Calculated properties

Compound, Symmetry, System, Theory, Remark, Result
(10-10) ScKSe₂ surface, P-3m1, film thickness 13.6 Å, DFT-LDA, -, calculated smallest direct gap 1.548 eV
CsLiHgSe2, Cmme, "Cu substituting for Hg, 1 in 6", r2SCAN meta-GGA, -, substitution energy 1.10 eV
InCuSc, P6₃/mmc, -, HSE06 hybrid DFT, -, calculated band gap 0.00 eV
CuLa₂Si, R3m, -, DFT (PBEsol), -, lowest optical phonon at the zone centre (negative if imaginary) 98.96 cm⁻¹
PtTeCl₂, P-1, "2D form, 2 ML", r2SCAN+rVV10, -, electron affinity 5.55 eV
Ti₃Ta₂C₅, Immm, -, DFT (PBEsol), -, elastic Debye temperature 741.2 K
Rh₃FeSc₄, I4/mmm, -, HSE06 hybrid DFT, -, density of states within about 0.4 eV of the Fermi level 0.302 states/eV per atom
(100) NiIr₂ surface, Immm, film thickness 12.1 Å, MACE-MPA-0 (machine-learned potential), -, surface energy 2.57 J/m2
UPdSn, P63/mmc, "neutral U vacancy, 36-atom cell", SOGGA11, -, density of states within about 0.4 eV of the Fermi level 1.595 states/eV per atom; spin polarisation near the Fermi level 31.58 %; net spin moment of the cell 23.21 μB; largest spin moment on one atom 2.131 μB
(100) AlPt₈ surface, I4/mmm, film thickness 12.4 Å, SG4, -, work function 5.08 eV
RuBaO₄, I4₁/a, -, LAK, not the ground state; doubtful: it includes the strain energy of another functional's geometry, energy of formation -1.97 eV/atom
InAg₂Sr₂, C2/c, -, DFT-LDA, -, energy of formation -0.43 eV/atom
Nb₂V₃Ta₉, P1, -, r2SCAN+SOC, -, density of states within about 0.4 eV of the Fermi level 1.391 states/eV per atom
Ni3In, Pm-3m, "Pd substituting for Ni, 1 in 24", DFT (PBEsol), -, substitution energy -0.35 eV
SrCaGeO4, Cmcm, -, r2SCAN meta-GGA, -, volume 12.4 Å³/atom
ZnAg₂Pt₆, Fmmm, -, DFT (PBEsol), -, volume 15.1 Å³/atom
(10-10) Sn₂AlPd₆ surface, P-62m, film thickness 18.2 Å, HSE06 hybrid DFT, doubtful: it includes the strain energy of another functional's geometry, surface energy 1.29 J/m2
In₃Au₁₂Cr, P4/mmm, "Ag substitutional on In (site 1 of 2), substituted fraction x = 1/6", SevenNet-l3i5 (machine-learned potential), -, substitution energy 0.23 eV
Ni₂ScP₂, P-3m1, "Zr substitutional on Sc, substituted fraction x = 1/6", r2SCAN+SOC, -, density of states within about 0.4 eV of the Fermi level 0.678 states/eV per atom
Bi₄Ca₄O₈IBr₂Cl, P1, -, r2SCAN0, doubtful: it includes the strain energy of another functional's geometry, energy of mixing from Ca4Bi4O8IBr3 and Ca4Bi4O8ICl3 in the Cm structure 1.422 meV/atom
Cr₂PbK₂O₈, R-3m, "neutral vacancy on the O sublattice (site 2 of 2), 26 atoms per supercell", HSE06 hybrid DFT, doubtful, calculated widest gap near the Fermi level 1.261 eV
YbIn3, Pm-3m, "(111) surface, 10.5 Å film", MVS, doubtful, density of states within about 0.2 eV of the Fermi level 0.584 states/eV per atom
(110) NiPdHf surface, I4mm, film thickness 6.9 Å, r2SCAN meta-GGA, -, mean distance to the nearest neighbour 2.604 Å; distance between the film's outermost nuclei 4.609 Å; shortest distance between two atoms 2.510 Å
(100) Ag₂SrSbAs surface, P4/nmm, film thickness 6.9 Å, HSE06 hybrid DFT, doubtful, density of states within about 0.2 eV of the Fermi level 0.344 states/eV per atom